Calculated properties

Within transition-state theory with Eckart tunneling on r²SCAN-D4//ωB97X-D3(BJ), the metathesis reaction BF$_{3}$ + BCl$_{3}$ → BClF$_{2}$ + BCl$_{2}$F in the gas phase (remark: not checked against measurements) is found to have a log10 of the high-pressure-limit rate constant (cm³ molecule⁻¹ s⁻¹) at 100 °C of -22.5, a log10 of the high-pressure-limit rate constant (cm³ molecule⁻¹ s⁻¹) at 200 °C of -20.8, a log10 of the high-pressure-limit rate constant (cm³ molecule⁻¹ s⁻¹) at 300 °C of -19.6 and a log10 of the high-pressure-limit rate constant (cm³ molecule⁻¹ s⁻¹) at 400 °C of -18.7. Within transition-state theory with Eckart tunneling on PW6B95-D3(BJ)//ωB97X-D3(BJ), the gas-phase oxygen atom transfer reaction RhCl(CO)$_{2}$ + N$_{2}$O → RhOCl(CO)$_{2}$ + N$_{2}$ (remark: the same calculation in ωB97M-V missed its lab check on rates; needs a change of spin, so may be far slower) is found to have a log10 of the singlet-channel high-pressure limiting rate coefficient in cm³ molecule⁻¹ s⁻¹ at 100 °C of -30.1, a log10 of the singlet-channel high-pressure limiting rate coefficient in cm³ molecule⁻¹ s⁻¹ at 200 °C of -26.5, a log10 of the singlet-channel high-pressure limiting rate coefficient in cm³ molecule⁻¹ s⁻¹ at 300 °C of -24.1 and a log10 of the singlet-channel high-pressure limiting rate coefficient in cm³ molecule⁻¹ s⁻¹ at 400 °C of -22.4.